The (001) face of β-osmium tetraphosphide (space group P1̄) (11.7-Å-thick slab) was studied in HSE06 (remark: doubtful: it includes the strain energy of another functional's geometry), where its specific surface energy equals 1.83 J/m².
Within HSE06, the (101̄0) face of Sc₂ZrO (space group P6₃/mmc) (13.6-Å-thick slab) (remark: doubtful: it includes the strain energy of another functional's geometry) is found to have a specific surface energy of 1.66 J/m².
Within PBEsol, the (10-11) surface of Ti4Mo3 (space group R-3m) (11.3 Å film) is found to have a specific surface energy of 2.40 J/m².
Within r²SCAN, the (112̄0) face of MnPbTeO₆ (space group P312) (7.7-Å-thick slab) (remark: not the ground state) is found to have a specific surface energy of 1.16 J/m².
Within r²SCAN, the (101̄0) face of NaICl₂ (space group P6₃/mmc) (3.8-Å-thick slab) is found to have a specific surface energy of 0.10 J/m².
The (10-10) surface of Nb2IrAl3 (space group P63/mmc) (8.9 Å film) was studied in PBEsol, where its specific surface energy equals 2.00 J/m².
Within PBEsol, the (10-10) surface of V2FePt6 (space group P-62m) (19.1 Å film) (remark: not the ground state; doubtful) is found to have a specific surface energy of 2.42 J/m².
The (100) face of CdZn₄S₃Se₂ (space group I4̄m2) (5.9-Å-thick slab) was studied in PET-OMat-S (machine-learned potential), where its specific surface energy equals 0.37 J/m².
Within PET-MAD-S 1.6 (machine-learned potential), the (101) surface of delta′-Ti2N (space group I41/amd) (14.9 Å film) is found to have a specific surface energy of 2.57 J/m².
The (010) face of In₅As₂Sb₃ (space group Cm) (6.7-Å-thick slab) was studied in HSE06 (remark: doubtful: it includes the strain energy of another functional's geometry), where its specific surface energy equals 0.48 J/m².
The (100) face of Ag₅Cu₃ (space group C2/m) (9.0-Å-thick slab) was studied in SevenNet-l3i5 (machine-learned potential), where its specific surface energy equals 1.00 J/m².
The (100) face of Pd₃Se₂ (space group Cmcm) (5.4-Å-thick slab) was studied in SOGGA (remark: doubtful: it includes the strain energy of another functional's geometry), where its specific surface energy equals 0.72 J/m².
Within PBEsol, the (100) face of GaAl₄N₂P₃ (space group I4̄m2) (5.4-Å-thick slab) is found to have a specific surface energy of 1.10 J/m².
The (110) surface of Mg5La2Y (space group I4/mmm) (12.9 Å film) was studied in MS-PBEl (remark: doubtful: it includes the strain energy of another functional's geometry), where its specific surface energy equals 0.83 J/m².
Within PET-MAD-S 1.6 (machine-learned potential), the (112̄0) face of NaBC (space group P6₃/mmc) (7.0-Å-thick slab) is found to have a specific surface energy of 1.62 J/m².
Within PET-MAD-S 1.6 (machine-learned potential), the (100) face of TiVAs (space group P4/nmm) (10.6-Å-thick slab) is found to have a specific surface energy of 2.20 J/m².